Simulation summary

formula	case	method	remark	result
pristine RuAl (110) facet	surface Ru atom (bonded to 6 Al and 4 Ru, and to Cl of the adsorbate; 0.1 Å above the adsorbate-free surface's top heavy atom; one of 2 alike) beside intact adsorbed SiHCl3, adsorbed at an areal density of 1.00/nm²	r2SCAN ΔSCF on r2SCAN+rVV10 geometries	its lab check passed, but had no case like this; at best metastable, as a reacted form is lower	Ru 3d5/2 relative binding energy (substrate line set to zero) 0.01 eV; Ru 3d5/2 initial-state shift vs. the substrate line 0.12 eV; final-state contribution to the Ru 3d5/2 core-level shift relative to the substrate peak -0.11 eV
p(2×2)-O/Ir(111) (0.25 ML, fcc hollow)	Ru atom (in C5H5Ru; bonded to 5 C, and to O and 3 Ir of the surface) of the adsorbed product of the step RuCp2 → Ru(C5H5)* + C5H5*, adsorbed at an areal density of 0.98/nm²	r2SCAN ΔSCF on r2SCAN+rVV10 geometries	not checked against measurements; the product may have lower forms; less sure for a transition metal in a compound	core-level Ru 3d5/2 binding-energy shift (relative to Ru bonded to 10 C in gaseous RuCp2, after adding the adsorbate-free surface's work function) -0.10 eV; initial-state part of the Ru 3d5/2 shift (relative to Ru bonded to 10 C in gaseous RuCp2, after adding the adsorbate-free surface's work function) 2.80 eV; final-state (screening) part of the Ru 3d5/2 shift (relative to Ru bonded to 10 C in gaseous RuCp2, after adding the adsorbate-free surface's work function) -2.90 eV